Calculated properties

an isolated pair of neutral V and Se atoms, lowest electronic state found, spin-unrestricted; scalar-relativistic ωB97M-V (remark: unlike r2SCAN's); net number of unpaired spins at a separation of 1 Å 1; net number of unpaired spins at a separation of 1.2 Å 3; net number of unpaired spins at a separation of 1.4 Å 1; net number of unpaired spins at a separation of 1.5 Å 1; net number of unpaired spins at a separation of 1.6 Å 1
pristine surface of amorphous InGaZnO₄, C atom (bonded to 3 H and N; one of 10 alike) of intact adsorbed Ta(NMe2)5, coverage 0.86 per nm²; PBEsol ΔSCF on r2SCAN+rVV10 geometries (remark: not checked against measurements; one small patch, and a learned potential made the glass; partly dissociated, with a bond stretched by over 18%; at best metastable, as a reacted form is lower; a bond of the surface opens); core-level C 1s binding-energy shift (relative to C bonded to 3 H and N in gaseous Ta(NMe2)5) 0.56 eV
gas-phase ion-pair formation e⁻ + AlH2(OSiMe3) → AlH(OSiMe3)⁺ (rearranged) + H⁻ + e⁻; CCSD(T)//ωB97X-D3(BJ) (remark: not checked against measurements); thermochemical threshold Eth(0 K) 9.39 eV
gallium dangling bond back-bonded to three nitrogen atoms near the interface of SiO₂ on polar GaN faces, 0.7 Å into the GaN from interface 1, the Ga face, (0001), of GaN against SiO2; HISS (remark: one site in one model; shallow levels aren't counted); equilibrium trap charge state with the Fermi level at Ev of GaN 1 e; stable charge state for the Fermi level at the GaN conduction band minimum 0.00 e
a-InGaZnO (In:Ga:Zn = 1:3:2), O atom (bonded to 2 Ga and 1 Zn at 1.83 to 2.02 Å) (the lower in coupling of 2 such), defect-free, quenched sample 5; HSE06 on r2SCAN geometries (remark: such values missed their lab check; a learned potential made the glass); oxygen-17 quadrupolar coupling C_Q -4.91 MHz
hydroxylated bixbyite Y₂O₃(111) (3.1 bridging OH per nm²) with adsorbed H₂O₂, coverage 0.52 per nm², reacted: split into O2H (on Y) and H (on O), 1 O-H bond opened; r2SCAN+rVV10 (remark: not checked against measurements; other products may be lower); reactive adsorption energy from the gas (negative if exothermic) -2.25 eV
Al(CH₃)₃Cl(a) → Al(CH₃)₃(a) + Cl(a) on the Mo(111) facet; optB88-vdW//rev-vdW-DF2 (remark: this method puts whole depositions too far uphill); reaction energy for separately adsorbed reactants and products -1.48 eV
o-ZrO₂:Ce (Pca2₁, 6.25% of cations) with the dopants filling successive neighbouring cation planes stacked along [010], stress-free, Zr30Ce2O64 cell, uniform polarization reversal with the polar and spacer layers swapping roles; HSE06 on r2SCAN+rVV10 geometries; theoretical band-gap energy (at the transition state) 4.18 eV
an interstitial N2 molecule in amorphous Ga2O3, at a site beside a void where it rests at charge 0 as an N2 molecule, with N bonded to no metal, and N bonded to no metal, Fermi level at the conduction band minimum, against N2 gas; DFT (r2SCAN) (remark: a learned potential made the glass; not checked against measurements; without dispersion; one site in one model); energy of formation for charge state 0 0.44 eV
an O vacancy holding one H in amorphous Ga-Zn oxide (Ga:Zn = 1:1), mean over 8 sites with 2 Ga + 1 Zn around the site; hybrid DFT (HSE06) (remark: a learned potential made the glass; not checked against measurements); ΔEr per H, empty vacancy (charge 0) + H₂(g) → filled vacancy (charge +1), Fermi level at the conduction-band minimum, negative = exothermic 0.29 eV; ΔEr per H, empty vacancy (charge +2) + H₂(g) → filled vacancy (charge +1), Fermi level at the conduction-band minimum, negative = exothermic -1.09 eV
gaseous SnCl(OMe), name: chloro(methoxo)tin; ωB97X-D3(BJ); Hirshfeld partial charge on tin 0.52 e; Hirshfeld partial charge on chlorine -0.26 e; Hirshfeld charge of the OMe group -0.26 e
gas-phase reaction InCl3(OMe2) → InCl3 + Me2O; a collision-limit estimate on PBE0-D3(BJ) (remark: not checked against measurements); upper-limit estimate of log10(k∞ / s⁻¹) at T = 200 °C 7.5; upper-limit estimate of log10(k∞ / s⁻¹) at T = 300 °C 9.3; upper-limit estimate of log10(k∞ / s⁻¹) at T = 400 °C 10.5
dehydrated amorphous SiO₂ with 1.4 free OH groups per nm² and strained, exposed Si atoms, reaction BCl3 → BCl2* + Cl*, 1.45 nm² cell; ωB97M-V//r2SCAN+rVV10 with a CCSD(T) cluster correction (remark: r2SCAN+rVV10 missed its lab check on barriers; one patch of a glass that a learned potential made; the slab has a lower form); ΔE‡ relative to the separated reactants -0.24 eV
electron-impact ion-pair formation from gas-phase Ir(C₂H₄)(CO) producing Ir(C₂H₄)⁻ and CO⁺; B2GP-PLYP-D3(BJ)//ωB97X-D3(BJ) (remark: not checked against measurements; a ground state's spin is unsure); thermochemical threshold Eth(0 K) 16.05 eV
shorted capacitor of wurtzite Al0.67Sc0.33N (0001) on Pt(111) and under Al(111), 8 cation planes thick, ordered alloy with zigzag chains of the rarer cation, fcc Pt and fcc Al strained to fit the film, abrupt single-domain model, at the bottom electrode; PBEsol on r2SCAN+rVV10 geometries (remark: the same calculation in r2SCAN+rVV10 missed its lab check; an electrode reconstructed; includes any change in the interface's bonding); ΔΦB for electrons (P away from electrode − P toward electrode) -0.50 eV
bare Ru(0001) slab, O atom (bonded to C and Si, and to Ru of the surface; one of 3 alike) of intact adsorbed Si(OEt)4, coverage 0.99 per nm²; r2SCAN+rVV10; interatomic distance between bonded O and C atoms 1.46 Å; interatomic distance between bonded O and Si atoms 1.64 Å; O–Ru bond length to the surface 2.32 Å; height z (z = 0 at the top heavy atom of the adsorbate-free surface) 2.3 Å
MoOCl₄ adsorbed on tetragonal MoSi₂(110) with mixed Mo/Si termination; detailed balance with unit sticking on r2SCAN+rVV10//rev-vdW-DF2 (remark: the same calculation in rev-vdW-DF2 missed its lab check on binding energies); log10 k_des(200 °C) in s⁻¹ -36.5; log10 k_des(300 °C) in s⁻¹ -27.0; log10 k_des(400 °C) in s⁻¹ -20.4
amorphous Si3N4 with 4.3 NH2 and 4.3 NH per nm², full inhibitor layer of ethanol (bound by EtOH → C2H5O* + H*, opening a bond of the surface), 1.16 nm² cell, 1.7 molecules per nm²; rev-vdW-DF2//r2SCAN+rVV10 (remark: r2SCAN+rVV10 missed its lab check on layers' densities and losses; one more molecule would fit; one patch of a glass that a learned potential made; sensitive to the site; the slab has a lower form; this layer may not form); mean ΔEr per molecule -1.51 eV; re-adsorption reaction energy of the least strongly bound molecule -1.49 eV
SiC in P63mc, Al on C's site at the single Shockley stacking fault (3,1) on (0001), 4H polytype, Zhdanov numbers counted towards the Si face, charge -1, relative to its cubic site in the bulk on the polar fault's lower-energy side; PBEsol on rescaled r2SCAN geometries (VASP) (remark: not checked against measurements; uncertain by about 0.005 eV from the potential step across the fault); site energy ΔE in a cubic stacking environment, 0.9 Å from the centre of the planar defect towards the cation-terminated face -0.087 eV; segregation energy E_seg (negative if favorable) in locally cubic stacking, 1.6 Å from the fault center on the anion-face side 0.010 eV
rock salt-type GaN:Ca,Si (8.33% Ca, 8.33% Si, relative to all cations), stress-free, one quasi-random Ga40Ca4Si4N48 cell; DFT (PBEsol) (remark: the same calculation in HSE06 missed its lab check); theoretical band-gap energy (counting any defect levels) 1.33 eV
ion-pair production in the gas phase (e + GaCl(OH)₂ → Ga(OH)₂⁺ + Cl⁻ + e); ωB97M-V//ωB97X-D3(BJ) (remark: not checked against measurements); thermochemical threshold Eth(0 K) 8.45 eV
single gas-phase pair of neutral Cr and Ni atoms, lowest electronic state found, spin-unrestricted; scalar-relativistic r2SCAN; S² expectation value at an internuclear distance of 0.25 Å 6.01; S² expectation value at an internuclear distance of 0.3 Å 2.01; S² expectation value at an internuclear distance of 0.35 Å 2.01; S² expectation value at an internuclear distance of 0.4 Å 2.01; S² expectation value at an internuclear distance of 0.45 Å 0.00; S² expectation value at an internuclear distance of 0.5 Å 0.00
Cl at the Σ7 (111) twist grain boundary in fcc Cu, substituting for Cu, 0.86 solute atoms per nm²; r2SCAN + Landauer transport (remark: this method missed its lab check on pure metals' clean boundaries; the solute changed the boundary's structure; may not be converged); ΔRA relative to the clean boundary 0.071 fΩ m²; areal resistance 0.175 fΩ m²; electron reflection coefficient R (mean) 16.3 %; Landauer conductance per unit cross-sectional area 0.9339 ×10¹⁵ S/m²
otherwise clean GaN(101̄0) surface, reaction CH3* + H* → CH2* + H2(g) (elimination from an adsorbed fragment; the group's H leaves with the other site's H) at two bonded surface atoms (Ga-CH3 and N-H), 1.32 nm² cell; HSE06-D3(BJ)//r2SCAN+rVV10 (remark: not checked against measurements; other bonds change too); reaction energy to the separated products 2.84 eV; ΔEr to the adsorbed product state, prior to desorption 2.76 eV; desorption energy of the gas-phase product 0.09 eV
amorphous indium zinc oxide (In:Zn = 5:1 in atomic ratio) with interstitial oxygen, at a site where it rests at charge 0 as a peroxide ion, with O bonded to In at 2.26 Å, In at 2.33 Å, and O bonded to Zn at 2.06 Å, In at 2.29 Å, In at 2.36 Å, Fermi level at the conduction band minimum, against ½O2; hybrid DFT (HSE06) (remark: a learned potential made the glass; not checked against measurements, and a related check on crystals missed; a single hole may be bound too weakly; one site in one model); energy of formation for charge state -1 0.32 eV
gaseous (1,5-cyclooctadiene)dimethylplatinum (PtMe2(cod)), Pt atom (bonded to 6 C), isolated molecule; HSE06 ΔSCF on r2SCAN+rVV10 geometries (remark: its lab check passed, but lacked some of these elements; less sure for a transition metal in a compound); core-level Pt 4f7/2 binding-energy shift (relative to Pt bonded to 8 C in gaseous Pt(MeCp)Me3) -0.90 eV
O interstitial in a metal–insulator–metal stack of amorphous Al₂O₃ with Pt(111) electrodes, 1.5 Å from the electrode's outer plane at interface 2, 9.9×10¹³ per cm²; LAK (remark: one site in one model; includes a wider rearrangement of the stack; run without spin; not checked against measurements); formation energy with EF at the electrode Fermi level, relative to O₂ molecules -1.21 eV
ferroelectric orthorhombic HfO₂, F-N pair (F(O)–N(O)), charge +2, at a 3-fold site of O, C1 symmetry; RPBE at r2SCAN's lattice; d(N–O) at the defect 1.573 Å; mean separation of the defect's fluorine atom from 2 neighbouring hafnium atoms 2.193 Å
YSi in Cmcm, No. 63, Cl at an interstitial site (Clᵢ); RPBE + defect scattering theory (remark: not checked against measurements); Tr(Δρ0)/(3c) (c → 0) 36.7 μΩ cm per at.%
an isolated pair of neutral Ga and In atoms, lowest electronic state found, classical scattering by the repulsive part of the potential, by centre-of-mass energy; scalar-relativistic PBE0 (remark: not checked against measurements); cross section for momentum transfer at an energy of 100 eV 4.47 Å²; cross section for momentum transfer at an energy of 300 eV 2.89 Å²; cross section for momentum transfer at an energy of 1000 eV 1.57 Å²; cross section for momentum transfer at an energy of 3000 eV 0.829 Å²
gas-phase dissociative electron attachment e⁻ + MoO(acac)2 → MoO(acac) + acac⁻, acac: acetylacetonato; ωB97M-V//ωB97X-D3(BJ) (remark: not checked against measurements; a ground state's spin is unsure); thermochemical threshold Eth(0 K) 1.73 eV
β-NiAs₂, r2SCAN structure, axes c < a < b; DFT (PBEsol); ballistic conductance per unit area across the (001) plane 0.538 ×10¹⁵ S/m²; ballistic conductance per unit area across the (100) plane 0.493 ×10¹⁵ S/m²; ballistic conductance per unit area across the (010) plane 0.478 ×10¹⁵ S/m²; ballistic conductance per unit area across the (110) plane 0.488 ×10¹⁵ S/m²; ballistic conductance per unit area across the (101) plane 0.553 ×10¹⁵ S/m²; ballistic conductance per unit area across the (011) plane 0.529 ×10¹⁵ S/m²